KMgF3(110) on top of monoclinic Ga2O3(100) was studied in r2SCAN+rVV10, where its work of separation equals 0.664 J m-2, its d_min (film–substrate) equals 1.99 angstrom and its interface dipole Δ equals -1.29 eV.
ZrGe(001) on top of β-MoTe2(001) was studied in r2SCAN+rVV10, where its work of separation equals 0.833 J m-2, its d_min (film–substrate) equals 2.79 angstrom and its contact potential equals -0.923 eV.
Within r2SCAN+rVV10, In(101) on top of Mo(111) is found to have a work of separation of 3.08 J m-2, a d_min (film–substrate) of 2.83 angstrom and a contact potential of -0.0209 eV.
cubic BN(110) on top of Tm2O2S(0001) was studied in r2SCAN+rVV10, where its work of separation equals 0.998 J m-2, its d_min (film–substrate) equals 1.48 angstrom and its interface dipole Δ equals 1.38 eV.